Calculated properties

| formula | system | functional | remark | net Bader charge of the carbon atom in the ground state [e] | net Bader charge of the core-ionized carbon atom, core-hole charge included [e] | Bader electron gain ΔN of the adsorbate in response to core ionization (overestimates the transferred charge) | peak-to-peak variation of the initial-state carbon 1s shift among like atoms [eV] |
|---|---|---|---|---|---|---|---|
| a-SiO2 with F coverage of 4.1 nm⁻² | C atom (bonded to 3 H and C; one of 2 alike) of intact adsorbed Hf(MeCp)2Me(OMe), surface coverage 0.69 nm⁻² | r2SCAN on r2SCAN+rVV10 geometries | one small patch, and a learned potential made the glass; the surface is metastable, as it has a lower form; partly dissociated, with a bond stretched by over 18% | 0.04 | -1.11 | 0.05 | 0.20 |
| hydroxylated monoclinic HfO2(-111) slab carrying 2.3 terminal OH groups, 2.3 bridging OH groups and 2.3 H2O molecules per square nanometer of surface | C atom (in C6H19HfN3; bonded to 3 H and N; C-N 1.47 Å; one of 2 alike) of reacted Hf(NMe2)4 (split into C6H19HfN3 (with H from the slab, on Hf and O) and C2H7N (with H from the slab, with no bond to the surface)), surface coverage 0.76 nm⁻² | r2SCAN on r2SCAN+rVV10 geometries | other products may be lower | 0.35 | -0.79 | 0.16 | 0.10 |